Computed values

When the MoBr2* + H* → MoBr* + HBr* reaction on the tetragonal polymorph of MoSi2, (110) surface, Mo/Si-terminated is calculated with optB88-vdW//rev-vdW-DF2 (remark: the same calculation in rev-vdW-DF2 missed its lab check; no saddle, and the path may rise further), the E_max(proposed path) − ΣE(separately adsorbed reactants) is 2.01 eV. We ran r2SCAN+rVV10//rev-vdW-DF2 on the reaction CuI* + H* → Cu* + HI* on Al/Cu-terminated η2-CuAl(001) (axes b < c < a) (remark: the same calculation in rev-vdW-DF2 missed its lab check; no saddle, and the path may rise further) and found that its E_max(proposed path) − ΣE(separately adsorbed reactants) is 2.34 eV. We ran rev-vdW-DF2 on the reaction RuF5* + Zn* → RuF4* + ZnF* on Ru(0001) precovered with 15.7 Zn per nm² (1.02 nm² cell) (remark: this method missed its lab check on clean surfaces' barriers; an adsorbed state may be short-lived; it may split as it lands; the barrier may be too low, as DFT didn't follow the whole path; no saddle, as the path falls straight to the products) and found that its E_max(proposed path) − ΣE(separately adsorbed reactants) is 0.08 eV. We ran rev-vdW-DF2 on the step H2O* + Cl* → HCl* + OH* on NiAl(100) with Al termination (remark: this method missed its lab check; freeing the products takes more than this barrier; a lower minimum lies just before the saddle; no saddle, and the path may rise further; a reactant or product has no intact minimum) and found that its E_max(proposed path) − ΣE(separately adsorbed reactants) is 0.80 eV. We ran r2SCAN+rVV10//rev-vdW-DF2 on the reaction H2* + F* → HF* + H* on Al-terminated D023-ZrAl3(110) (remark: the same calculation in rev-vdW-DF2 missed its lab check; no saddle was found on the path) and found that its E_max(proposed path) − ΣE(separately adsorbed reactants) is 1.57 eV. We ran rev-vdW-DF2 on the reaction of adsorbed N2H4 with adsorbed Br to produce adsorbed NH2NH and HBr on the Mo/N-terminated (001) surface of β-Mo2N (remark: this method missed its lab check; a lower minimum lies just before the saddle; no saddle, and the path may rise further) and found that its E_max(proposed path) − ΣE(separately adsorbed reactants) is 1.82 eV.